DFT results

Compound; Symmetry; Functional; Result; lab value
β-As2Te3; R-3m; r2SCAN+rVV10 shifted to the HSE06 gap; "refractive index at 589 nm (E ⊥ c) 5.07; index of refraction along c at a wavelength of 589 nm 6.07"; As2Te3 (phase not stated): refractive index = 3.8 (film, wavelength 1-8 um)
Dy₂Co(SO₄)₂(TeO₃)₂; P1̄, No. 2; r2SCAN+U shifted to the HSE06 gap; "refractive index n for 589 nm light polarised at 30° to the c axis 1.79; index of refraction at 54° to the b-axis for a wavelength of 589 nm 1.86; index of refraction at 589 nm along a principal axis tilted 22° from a 1.88"; -
AgAsF6; P-31c; r2SCAN shifted to the HSE06 gap; "refractive index at 589 nm (E ⊥ c) 1.49; index of refraction along c at a wavelength of 589 nm 1.50"; -
KNi2Se3; R-3m; r2SCAN shifted to the HSE06 gap; "refractive index at 589 nm (E ⊥ c) 4.37; index of refraction along c at a wavelength of 589 nm 2.74"; -
Tl2SrUF8; Pmmm; r2SCAN+U shifted to the HSE06 gap; "na(589 nm) 1.68; refractive index for 589 nm light polarised parallel to the b-axis 1.67; index of refraction along c at a wavelength of 589 nm 1.69"; -
In2WO6; P42/mnm; r2SCAN shifted to the HSE06 gap; "refractive index at 589 nm (E ⊥ c) 2.22; index of refraction along c at a wavelength of 589 nm 2.33"; -
ZnNiF4; Cmmm; r2SCAN+U shifted to the HSE06 gap; "na(589 nm) 1.53; refractive index for 589 nm light polarised parallel to the b-axis 1.54; index of refraction along c at a wavelength of 589 nm 1.56"; -
ordered CaAs₀.₅P₀.₅; P6̄m2, No. 187; r2SCAN+rVV10 shifted to the HSE06 gap; "refractive index at 589 nm (E ⊥ c) 2.89; index of refraction along c at a wavelength of 589 nm 4.85"; -
K₂GeSi₃O₉; P6₃/m, No. 176; r2SCAN shifted to the HSE06 gap; "refractive index at 589 nm (E ⊥ c) 1.62; index of refraction along c at a wavelength of 589 nm 1.63"; -
Ce(H₂PO₂)₃·H₂O; P1̄, No. 2; r2SCAN+rVV10 shifted to the HSE06 gap; "index of refraction at 21° to the b-axis for a wavelength of 589 nm 1.56; index of refraction at 589 nm along a principal axis tilted 51° from a 1.58; index of refraction at 589 nm along a principal axis tilted 44° from a 1.58"; -
CaInNpCl6; P-31c; r2SCAN+rVV10 shifted to the HSE06 gap; "refractive index at 589 nm (E ⊥ c) 1.79; index of refraction along c at a wavelength of 589 nm 1.75"; -
C₇H₁₈N₂O₆; P2₁, No. 4; r2SCAN+rVV10 shifted to the HSE06 gap; "refractive index n for 589 nm light polarised at 9° to the c axis 1.52; refractive index for 589 nm light polarised parallel to the b-axis 1.54; n(589 nm) nearly ⊥ bc 1.59"; -
K₃NbO(AsO₄)₂; Pnma, No. 62; r2SCAN shifted to the HSE06 gap; "na(589 nm) 1.75; refractive index for 589 nm light polarised parallel to the b-axis 1.72; index of refraction along c at a wavelength of 589 nm 1.76"; -
Ba₄PoSe₃; Pmmm, No. 47; r2SCAN shifted to the HSE06 gap with spin–orbit coupling; "na(589 nm) 2.56; refractive index for 589 nm light polarised parallel to the b-axis 2.53; index of refraction along c at a wavelength of 589 nm 2.56"; -
NH₄B₃H₈; Cmcm, No. 63; r2SCAN+rVV10 shifted to the HSE06 gap; "na(589 nm) 1.62; refractive index for 589 nm light polarised parallel to the b-axis 1.67; index of refraction along c at a wavelength of 589 nm 1.70"; -
KTcBr₅; P1̄, No. 2; r2SCAN+rVV10 shifted to the HSE06 gap; "index of refraction at 44° to the b-axis for a wavelength of 589 nm 2.66; index of refraction at 589 nm along a principal axis tilted 39° from a 2.71; refractive index n for 589 nm light polarised at 51° to the c axis 2.93"; -
Sr(H2S)(SH)2; Pmc21; r2SCAN+rVV10 shifted to the HSE06 gap; "na(589 nm) 1.95; refractive index for 589 nm light polarised parallel to the b-axis 2.03; index of refraction along c at a wavelength of 589 nm 1.88"; -
C12H14N2S6; P-1; r2SCAN+rVV10 shifted to the HSE06 gap; "index of refraction at 589 nm along a principal axis tilted 32° from a 2.57; index of refraction at 35° to the b-axis for a wavelength of 589 nm 1.75; refractive index n for 589 nm light polarised at 25° to the c axis 3.61"; -
BaEr₂ZnO₅; Pnma, No. 62; r2SCAN shifted to the HSE06 gap; "na(589 nm) 2.02; refractive index for 589 nm light polarised parallel to the b-axis 2.01; index of refraction along c at a wavelength of 589 nm 2.01"; -
Cs₂Hg₂F₇; P1̄, No. 2; r2SCAN shifted to the HSE06 gap; "refractive index n for 589 nm light polarised at 19° to the c axis 0.65; index of refraction at 589 nm along a principal axis tilted 6° from a 1.54; principal refractive index at 589 nm approximately along b* 1.94"; -
C₁₇H₁₇N₃O₄; P1, No. 1; r2SCAN+rVV10 shifted to the HSE06 gap; "index of refraction at 8° to the b-axis for a wavelength of 589 nm 1.55; index of refraction at 589 nm along a principal axis tilted 38° from a 1.94; index of refraction at 589 nm along a principal axis tilted 55° from a 2.08"; -
CsPH₂; Imm2, No. 44; r2SCAN+rVV10 shifted to the HSE06 gap; "na(589 nm) 1.77; refractive index for 589 nm light polarised parallel to the b-axis 1.90; index of refraction along c at a wavelength of 589 nm 1.81"; -
Rb₂PbSeS; P2₁/m, No. 11; r2SCAN+rVV10 shifted to the HSE06 gap; "index of refraction at 589 nm along a principal axis tilted 12° from a 2.37; refractive index n for 589 nm light polarised at 24° to the c axis 2.73; refractive index for 589 nm light polarised parallel to the b-axis 2.87"; -
GeIr₂Se₅; P2/m, No. 10; r2SCAN+rVV10 shifted to the HSE06 gap; "refractive index for 589 nm light polarised parallel to the b-axis 4.06; refractive index n for 589 nm light polarised at 4° to the c axis 4.12; n(589 nm) nearly ⊥ bc 4.33"; -